First-principles data

formula; space group; theory; result
Pd4GaBi intermetallic; Pmna; HSE; calculated band gap 0.0 eV
Pd7InGa2 intermetallic; I4/mmm; r²SCAN; "quadrupole coupling size (Ga) 2.50 MHz; highest NQR line (Ga) 1.25 MHz"